Computed values

One impact of a neutral 25 eV Ar atom on Si(111)-H (one H per top Si atom) with F substituted for H at 7.8 nm⁻² (vertical incidence, aimed 0.1 Å from the highest Si, line passing 0.10 Å from an F at z = +1.6 Å and 0.10 Å from an Si at z = 0 (z up from the top), slab 0 K, depth below the host's top atom, negative above) was studied in r²SCAN molecular dynamics (remark: one trajectory, not a mean), where its distance from the projectile to the nearest atom at 91.9 fs equals 3.12 angstrom, its distance from the projectile to the nearest atom at 132.7 fs equals 2.83 angstrom, its distance from the projectile to the nearest atom at 174.7 fs equals 2.78 angstrom, its distance from the projectile to the nearest atom at 216.7 fs equals 3.00 angstrom, its distance from the projectile to the nearest atom at 258.7 fs equals 3.24 angstrom and its distance from the projectile to the nearest atom at 300.7 fs equals 3.63 angstrom.